Calculated properties

gaseous Hdmamp⁺, doublet, cation of: 1-dimethylamino-2-methyl-2-propanol / ωB97X-D3(BJ) / lowest Hirshfeld group spin population ρs(CH₃): 0.01 / Hirshfeld spin pop. per CH₃ group (max): 0.12 / Hirshfeld spin population ρ_spin(N): 0.63 / integrated spin density on the CH₂ fragment (Hirshfeld partitioning): 0.06 / Hirshfeld-integrated spin density on the C atom without attached H: 0.06 / integrated spin density on the OH fragment (Hirshfeld partitioning): 0.01